Computed values

Ga3SiCN3 [Pm] by hybrid DFT (HSE06) -> theoretical direct band gap 3.85 eV, theoretical E_g^SOC 3.84 eV
gamma-Ni3Mo, (011) facet, no spin by r2SCAN+rVV10 -> γ_surf 3.12 J/m²
SnCdO3 [No. 62] by DFT (r2SCAN) -> atomic volume 12.1 Å³ per atom
monazite-type CrSrO4 by hybrid DFT (HSE06) -> minimum vertical separation between the two lowest conduction bands near the CBM (HSE06, up to 5 eV) 0.00 eV